Simulation summary

Ge2SiN4 (Cc), +3% biaxial strain in the (100) plane, other dimensions held; PBEsol; avg. in-plane stress (+ = tension) 14.16 GPa
cadmium monoantimonide (No. 61), ε_biax = -3% in the (010) plane; r2SCAN+rVV10; avg. in-plane stress (+ = tension) -2.493 GPa